DFT results

a Si vacancy near the interface of SiO2 on relaxed Si0.25Ge0.75(001), 2.4 Å into the Si0.25Ge0.75 from interface 1, at a site bonded to 2 Ge + 2 Si / DFT-HSE06 (remark: one site in one model; includes a wider rearrangement of the stack; not converged with the cell's size; this method missed its lab check) / vertical level above valence band of Si0.25Ge0.75 (charge -1 to -2) 0.88 eV / relaxation energy after the vertical transition (charge -1 to -2) 0.36 eV / vertical level above valence band of Si0.25Ge0.75 (charge -2 to -1) 0.27 eV / relaxation energy after the vertical transition (charge -2 to -1) 0.25 eV / mass-weighted displacement ΔQ between the charge states (-1/-2) 4.0 amu^½ Å